Simulation summary

When H3PO4-mediated Si–N bond breaking with H3O⁺ participation in the Si(NH2)3-NH2 cluster model of SiN_x in aqueous media (3 further explicit waters, etchant at 1 mol/L, its parts already together, associative path) is calculated with r²SCAN-D4/SMD//B3LYP-D4 (remark: this method missed its lab check), the ΔG‡ for Si-O bond formation via TS3 measured from the separated reactants at 25 °C is -99.9 kJ mol⁻¹, the ΔG(separated reactants → adduct Int4) at 25 °C is -151.9 kJ mol⁻¹, the Gibbs free energy of the fifth intermediate (adduct) relative to the separated reactants at 25 °C is -148.8 kJ mol⁻¹, the relative Gibbs energy of adduct IM6 at 25 °C (separated reactants = 0) is -200.8 kJ mol⁻¹, the Gibbs free energy of the fifth transition state (Si–N bond cleavage) relative to the separated reactants at 25 °C is -136.9 kJ mol⁻¹ and the product-complex free energy at 25 °C, referenced to the free reactants is -202.0 kJ mol⁻¹.
We ran r²SCAN-D4/SMD//B3LYP-D4 on the reaction of H3PO4 with WO2(OH)–OWO2OH (model compound for WO3) that cleaves the W–O linkage in aqueous solution (3 further explicit waters, etchant at 1 mol/L, a path on which the metal first binds the new group) (remark: this method missed its lab check; no saddle was found, so a constrained structure stands in for it; in ωB97M-V/SMD it lies below a neighboring minimum, so is no barrier from that side; includes the metal's uptake of water; the metal may hold too few waters; forms with a further bridge, which can be much lower, were left out) and found that its ΔG(separated reactants → W-O cleavage TS3) at 25 °C is -8.8 kJ mol⁻¹.
We ran LC-ωPBE-D3(BJ)/SMD//B3LYP-D4 on the aqueous cleavage of the Si-O bond of SiF2-O in the ring SiF2O(SiH2O)3 (a cluster model of SiO2) by HF2⁻ (3 further explicit waters, etchant at 1 mol/L, associative path) (remark: this method missed its lab check; in ωB97M-V/SMD it lies below a neighboring minimum, so is no barrier from that side) and found that its G(TS3, H transfer) − G(isolated reactants) at 25 °C is -7.1 kJ mol⁻¹.
When the aqueous cleavage of the Si-H bond of SiH(SiH3)2-H (a cluster model of silicon) by OH⁻ with N(CH3)4⁺ (3 further explicit waters, etchant at 1 mol/L, its parts already together, associative path) is calculated with ωB97M-V/SMD//B3LYP-D4 (remark: this method missed its lab check; in ωB97M-V/SMD it lies below a neighboring minimum, so is no barrier from that side), the G(TS3, H transfer) − G(isolated reactants) at 25 °C is 50.3 kJ mol⁻¹.
When the aqueous cleavage of the Si-O bond of Si(OH)3-OSiH3 (a cluster model of SiO2) by HF with HCl (3 further explicit waters, etchant at 1 mol/L, its parts already together, associative path) is calculated with PBE0-D3(BJ)/SMD//B3LYP-D4 (remark: this method missed its lab check; in ωB97M-V/SMD it lies below a neighboring minimum, so is no barrier from that side), the ΔG(separated reactants → Si-O cleavage TS3) at 25 °C is 37.5 kJ mol⁻¹.
We ran LC-ωPBE-D3(BJ)/SMD//B3LYP-D4 on the aqueous cleavage of the Si-N bond of Si(OH)3-NHSiH3 (a cluster model of silicon nitride) by OH⁻ with N(CH3)4⁺ (3 further explicit waters, etchant at 1 mol/L, its parts already together, associative path) (remark: this method missed its lab check; in ωB97M-V/SMD it lies below a neighboring minimum, so is no barrier from that side) and found that its Gibbs energy ΔG at 25 °C of transition state 3 (silicon–nitrogen bond cleavage accompanied by hydrogen transfer) referenced to infinitely separated reactants is 30.1 kJ mol⁻¹.
We ran DLPNO-CCSD(T)/CBS//B3LYP-D4 plus ωB97M-V/SMD solvation on the aqueous cleavage of the Ge-Cl bond of Ge(OH)3-Cl by HF (3 further explicit waters, etchant at 1 mol/L, associative path) (remark: this method missed its lab check; in ωB97M-V/SMD it lies below a neighboring minimum, so is no barrier from that side) and found that its Gibbs energy ΔG at 25 °C of transition state 3 (germanium–chlorine bond cleavage accompanied by hydrogen transfer) referenced to infinitely separated reactants is 32.7 kJ mol⁻¹.
When HF-mediated Si–N bond breaking with H3O⁺ participation in the Si(NHSiH3)2F-NHSiH3 cluster model of SiN_x in aqueous media (3 further explicit waters, etchant at 1 mol/L, its parts already together, associative path) is calculated with LC-ωPBE-D3(BJ)/SMD//B3LYP-D4 (remark: this method missed its lab check), the ΔG‡ for Si-O bond formation via TS3 measured from the separated reactants at 25 °C is -12.5 kJ mol⁻¹, the ΔG(separated reactants → adduct Int4) at 25 °C is -52.9 kJ mol⁻¹, the Gibbs free energy of the fifth intermediate (adduct) relative to the separated reactants at 25 °C is -38.0 kJ mol⁻¹, the TS5 Gibbs energy minus the sum of the isolated reactant Gibbs energies (2 H transfers, T = 25 °C) is -29.8 kJ mol⁻¹, the relative Gibbs energy of adduct IM6 at 25 °C (separated reactants = 0) is -79.9 kJ mol⁻¹ and the free energy of the sixth transition state (Si-N bond breaking) relative to the isolated reactants at 25 °C is -36.1 kJ mol⁻¹.
When the bond-cleaving attack of water, assisted by H3PO4, on the Si–O bond of the SiON cluster model Si(NH2)3-OSiH3 in the aqueous phase (3 further explicit waters, etchant at 1 mol/L, associative path) is calculated with r²SCAN-D4/SMD//B3LYP-D4 (remark: this method missed its lab check; in ωB97M-V/SMD it lies below a neighboring minimum, so is no barrier from that side), the ΔG‡ of TS3 (step with 2 H transfers) with respect to the separated reactants at 25 °C is -20.0 kJ mol⁻¹ and the Gibbs free energy change at 25 °C from the separated reactants to transition state 4 (H-transfer step) is -60.7 kJ mol⁻¹.
We ran LC-ωPBE-D3(BJ)/SMD//B3LYP-D4 on the aqueous-phase H3O⁺-promoted hydrolysis of the P–O linkage in PH(O)(OCH2CH3)-OCH2CH3 (3 further explicit waters, etchant at 1 mol/L, associative path) (remark: this method missed its lab check; in ωB97M-V/SMD it lies below a neighboring minimum, so is no barrier from that side; probably too high, as the hydronium must stay beside the bond) and found that its Gibbs energy ΔG at 25 °C of transition state 3 (phosphorus–oxygen bond cleavage accompanied by hydrogen transfer) referenced to infinitely separated reactants is 93.4 kJ mol⁻¹.
We ran ωB97M-V/SMD//B3LYP-D4 on the Si–N bond-breaking reaction between HF2⁻ and a cluster mimicking silicon nitride (Si(OH)F2-NHSiH3) under aqueous conditions (3 further explicit waters, etchant at 1 mol/L, associative path) (remark: this method missed its lab check; no saddle was found, so a constrained structure stands in for it; in ωB97M-V/SMD it lies below a neighboring minimum, so is no barrier from that side) and found that its ΔG(separated reactants → Si-N cleavage TS3) at 25 °C is -10.6 kJ mol⁻¹.